Task: estimate the DFT (PBEsol) result for rhombohedral AuGaSeTe(11-20) (space group R3m, rhombohedral) (d_slab = 6.4 Å).
Answer: ionization energy 4.95 eV

Task: estimate the DFT (PBE) result for Cu3Au-type Pt3Ni(111) (d_slab = 6.7 Å) (remark: not the ground state).
Answer: surface formation energy 1.63 J/m2

Q: What does DFT (PBEsol) give for orthorhombic SrCu2O3(100) (space group Cmmm, orthorhombic) (d_slab = 9.8 Å)?
A: The density of states N(E) averaged over approximately EF ± 0.2 eV is 0.643 states/eV per atom.

Q: What does PW91 give for rock-salt indium nitride(001) (d_slab = 11.6 Å) (remark: doubtful: it includes the strain energy of another functional's geometry)?
A: The surface formation energy is 0.69 J/m2.

Q: What does DFT (LDA) give for trigonal NiZnSn2(10-10) (space group P-3m1, trigonal) (d_slab = 11.0 Å)?
A: The surface formation energy is 1.02 J/m2.

Q: What does revPBE give for a neutral N interstitial in MnS (space group I-4m2) (32-atom cell)?
A: The cell spin magnetic moment is 1 μB and the highest spin magnetic moment among all atomic sites is 4.389 μB.

Q: What does DFT (PBEsol) give for tetragonal WNi(101) (space group P4/mmm, tetragonal) (d_slab = 10.8 Å)?
A: The surface formation energy is 2.67 J/m2.

Task: estimate the LAK result for monoclinic MgIn2As (space group Cm, monoclinic).
Answer: density of states N(E) averaged over approximately EF ± 0.4 eV 0.216 states/eV per atom

Task: estimate the PET-OMAD-S (machine-learned potential) result for monoclinic BiSbSTe2 (space group Cm, monoclinic) (remark: without LO-TO splitting).
Answer: top zone-centre optical mode 214 cm⁻¹

Q: What does DFT (LDA) give for the neutral gallium vacancy (site 2 of 2) in monoclinic gallium(III) selenide (30-site supercell, μ_Se at the Se-rich limit) (remark: doubtful: it includes the strain energy of another functional's geometry)?
A: The formation enthalpy is 1.61 eV.

Task: estimate the DFT (r2SCAN) result for the (11-20) surface of La3ScGe3 (space group P-6m2) (4.7 Å film).
Answer: density of states N(E) averaged over approximately EF ± 0.2 eV 0.586 states/eV per atom

Task: estimate the DFT (PBE) result for orthorhombic Ti4NbN5(001) (space group Immm, orthorhombic) (d_slab = 22.8 Å).
Answer: work function Φ 3.04 eV

Task: estimate the PET-OMat-S (machine-learned potential) result for MnZnSe2 (space group P3m1).
Answer: V/N 24.8 Å³/atom

Q: What does DFT (PBEsol) give for orthorhombic NaCoF4 (space group Cmmm, orthorhombic) (remark: doubtful)?
A: The bulk modulus B is 54 GPa.

Task: estimate the rev-vdW-DF2 result for triclinic TlInAl2Br8 (space group P-1, triclinic).
Answer: density 4.724 g cm⁻³, mean NN distance 2.635 angstrom, cell parameter a 6.417 angstrom, unit-cell parameter b 7.588 angstrom, cell parameter along the c axis 8.207 angstrom and mean separation ⟨d⟩ between thallium and its 6 closest neighbors 3.332 angstrom

Task: estimate the DFT (PBEsol) result for rhombohedral NaBiTe2(11-20) (space group R3m, rhombohedral) (d_slab = 5.2 Å).
Answer: computed lowest direct band-gap energy E_dir 1.087 eV